First-principles data

Within LAK on r2SCAN geometries, an O atom (neighbours Ga at 1.83 Å (which has 4 O), Ga at 1.84 Å (4 O), In at 2.25 Å (6 O); 2.84 Å from the defect) at interstitial H (charge -1; as H on metal; nearest metals In at 1.7 Å, Zn at 2.5 Å, Ga at 2.7 Å, Ga at 2.7 Å and Ga at 3.6 Å) in amorphous phase of InGaZnO$_4$ (3 K/ps quench) (remark: such values missed their lab check; a learned potential made the glass; usually not the lowest form at this charge; includes a lasting rearrangement of the glass) is found to have an oxygen-17 quadrupolar coupling C_Q of 4.74 MHz and an asymmetry parameter of the nuclear quadrupole interaction of 0.47.